Calculations on the band of the umbrella of CH3 bonded to Si (2 modes per cell) at the reacting site after the step O-H* + SiMe3(NEt2) → O-SiMe2(NEt2)* + CH4 on amorphous SiO2 with 4.1 OH/nm² (cell area 1.5 nm²) with r2SCAN+rVV10 (remark: such values missed their lab check in r2SCAN+rVV10; one small patch, and a learned potential made the glass; the product may have lower forms) yield a harmonic wavenumber of the band's lowest mode of 1274 cm-1, a harmonic wavenumber of the band's highest mode of 1280 cm-1, a harmonic wavenumber (as seen by a field normal to the surface) of 1280 cm-1 and a harmonic wavenumber (as seen by a field parallel to the surface) of 1275 cm-1.
Calculations on the band of the bend of SiH bonded to Ge and two Si (2 modes per cell) beside the reacting site before the step B2H6(g) → BH3* + BH3(g) (at two bonded surface atoms (bare Ge and bare Ge)) on Si(110) slab with H atoms on the remaining surface sites (cell area 1.3 nm²) with r2SCAN+rVV10 yield a harmonic wavenumber of the band's lowest mode of 609 cm-1 and a harmonic wavenumber of the band's highest mode of 639 cm-1.